Calculated properties

Calculations on a (101̄0)-oriented surface of trigonal Hf₂Pd₃In (No. 164) (8.0 Å thick film) with r2SCAN yield an avg. NN distance rNN of 2.706 angstrom, a film thickness (nucleus to nucleus) of 6.473 angstrom and a min. internuclear distance of 2.648 angstrom.
Calculations on trigonal Co₅Pd (No. 164) with EAM (force field) yield an elastic stiffness constant C44 of 58.32 GPa and a ν (Hill average) of 0.352.
With r2SCAN, we obtain for tetragonal Sc₃SnO (No. 127) a density of states within about 0.2 eV of the Fermi energy of 0.690 states/eV per atom.
With HSE06, we obtain for a (010)-oriented surface of monoclinic In₂AlSb₃ (No. 8) (8.6 Å thick film) a density of states within about 0.2 eV of the Fermi energy of 0.349 states/eV per atom.
With PBEsol, we obtain for a Hf atom occupying a Zr lattice site in monoclinic MgZr₂ (No. 12) (substitution level 1/24) a substitution energy E_sub of 0.01 eV.
With PBEsol, we obtain for Zn substituting for Ca in Ca2Ta2O7 (Fd-3m) (1 in 8) a substitution energy E_sub of 3.97 eV.
Calculations on the (100) surface of AuIn8 (I4/mmm) (19.6 Å film) with BEEF-vdW yield a workfunction of 4.01 eV.
Calculations on a (101̄0)-oriented surface of hexagonal Ca₆AuSb₂ (No. 189) (21.3 Å thick film) with HSE06 (remark: doubtful: the k-mesh, or the interpolation on it, may be too coarse) yield a density of states within about 0.2 eV of the Fermi energy of 0.194 states/eV per atom.
Calculations on an As atom occupying a Li lattice site in ferroelectric lithium metatantalate (No. 161) (substitution level 1/8) with TM (remark: doubtful: it includes the strain energy of another functional's geometry) yield a substitution energy E_sub of 5.84 eV.
With r2SCAN, we obtain for a (110)-oriented surface of tetragonal NiTaO₄ (No. 109) (7.0 Å thick film) an electron affinity χ of 7.27 eV.
With LDA, we obtain for a neutral Pd-site vacancy in hexagonal RaPdO₃ (No. 186) (30-atom supercell) (remark: doubtful: the moment doesn't fit the electron count, so bands are partly filled on this k-mesh) a computed largest gap near EF of 1.294 eV and a computed E_LUMO − E_HOMO of 0.000 eV.
Calculations on Si2SSe3 (Cm) with r2SCAN+D3(BJ) yield a unit-cell parameter a of 11.35 angstrom, a b lattice parameter of 5.751 angstrom, a length of lattice vector c of 5.807 angstrom and a conventional unit-cell parameter β of 120.5 degrees.
Calculations on tetragonal NbRu₂RhAl₂ (No. 99) with r2SCAN yield a density of states within about 0.2 eV of the Fermi energy of 0.446 states/eV per atom.
Calculations on Mg3La4Sc (P4/mmm) with PBEsol yield an elastic stiffness constant C33 of 46.14 GPa, an elastic stiffness constant C44 of 34.81 GPa, a ν (Hill average) of 0.270, a longitudinal sound speed in the polycrystalline material of 3.699 km s⁻¹, a polycrystalline transverse sound velocity of 2.077 km s⁻¹ and a Debye temperature ΘD from the average sound velocity of 222.1 K.
Calculations on SrSn2Se3 (Pmc21) with PBEsol (remark: without LO-TO splitting) yield a top zone-centre optical mode of 179 cm⁻¹.
With r2SCAN, we obtain for Y substituting for Ca (18-fold site) in Ca3Mg7In4 (P-1) (1 in 6) a density of states within about 0.4 eV of the Fermi energy of 0.429 states/eV per atom.
With LDA, we obtain for tetragonal YPd₂Si₂ (No. 139) a density of states within about 0.4 eV of the Fermi energy of 0.503 states/eV per atom.
With LDA, we obtain for a (100)-oriented surface of orthorhombic IrGe (No. 62) (13.9 Å thick film) a workfunction of 5.04 eV.
With r2SCAN+D3(BJ), we obtain for Nb substituting for Hf (next to 6 Te) in Hf2ZrSeTe5 (P3m1) (1 in 8) a substitution energy E_sub of 1.71 eV.
Calculations on a (101̄0)-oriented surface of hexagonal Ti₃Co₂Au₃ (No. 189) (17.6 Å thick film) with vdW-DF3-opt2 yield a workfunction of 4.34 eV.
Calculations on an Au atom occupying a Pd lattice site (14-fold site) in tetragonal Mg₂Pd₅P₂ (No. 123) (substitution level 1/20) with PBEsol yield a substitution energy E_sub of 0.27 eV.
With TM, we obtain for neutral interstitial Ir in trigonal Na₂IrF₆ (disodium hexafluoroiridate) (No. 162) (27-atom supercell) a computed largest gap near EF of 1.435 eV and a computed E_LUMO − E_HOMO of 1.435 eV.
Calculations on tetragonal Sn₂Si₃C₂Ge₃ (No. 119) with MACE-MPA-0 (machine-learned potential) (remark: doubtful: it relaxed to a cell whose proportions differ from the given one's by over 8%) yield a volume of 18.8 Å³ per atom.
Calculations on an As atom occupying a P lattice site (4-fold site) in orthorhombic LaRh₂P₂ (No. 69) (substitution level 1/12) with r2SCAN+SOC yield a density of states within about 0.4 eV of the Fermi energy of 0.397 states/eV per atom.
With rVV10, we obtain for a neutral Sr-site vacancy in tetragonal Sr₂Pd₄Ga₃Al (No. 115) (40-atom supercell) a density of states within about 0.4 eV of the Fermi energy of 0.513 states/eV per atom.
Calculations on RbAuS2 (P4/mbm) with HSE06 yield an E_f of -0.62 eV per atom.
Calculations on orthorhombic ordered GaP₀.₂As₀.₈ (No. 44) with SevenNet-0 (machine-learned potential) yield a Hill-averaged shear modulus GH of 28.10 GPa, a Young's modulus (Voigt–Reuss–Hill average) of 73.31 GPa, a ν (Hill average) of 0.304, a Vickers hardness predicted by an empirical model of 4.244 GPa, a longitudinal sound speed in the polycrystalline material of 4.524 km s⁻¹ and a polycrystalline transverse sound velocity of 2.400 km s⁻¹.
With r2SCAN, we obtain for a (110)-oriented surface of cubic cesium sodium iron chloride (7.3 Å thick film) an electron affinity χ of 5.03 eV.
With PBEsol, we obtain for a (112̄0)-oriented surface of rhombohedral KAsF₆ (potassium hexafluoroarsenate(V)) (No. 166) (7.5 Å thick film) an ionisation energy of 9.59 eV.
With r2SCAN, we obtain for BaPtO3 (P63mc) (remark: doubtful) a directionally averaged hole effective mass (harmonic mean) of 2.585 m_0.
With PBEsol, we obtain for a Cl atom occupying a N lattice site (site 4 of 4) in tetragonal Ti₅Ta₃N₄ (No. 99) (substitution level 1/16) a substitution energy E_sub of 4.46 eV.
With WC, we obtain for a (101̄1)-oriented surface of trigonal Mg₇In₂ (No. 162) (8.1 Å thick film) an E_surf of 0.78 J/m².